Simulation summary

Formula, Space group, System, Functional, "Electronic permittivity, as AMSET was given it"
orthorhombic MgSiN2, -, -, perturbation theory (r²SCAN), 4.1
Mg3TeSe2, Cmc21, "temperature: 600, bands: hse06, carriers: holes, doping: 19", perturbation theory (r²SCAN), 4.5